At the DFT (LDA) level, the (010) surface plane of Hf1 Nb1 O4 in #59 (slab thickness = 7.2 Å) (remark: doubtful: it includes the strain energy of another functional's geometry) shows a surface formation energy of 1.19 J/m2.